dicopper tin trisulfide (Cu2SnS3) (Cc, monoclinic), -1.2% biaxial strain in the (001) plane; r²SCAN+D3(BJ) (remark: doubtful: the gap is so narrow that the bands may be crossed or inverted); theoretical band gap: 0.0 eV
ordered Ge0.5Si2.5N4 (Pm, monoclinic); DFT-PBE (remark: doubtful); energy of formation: -0.9 eV/atom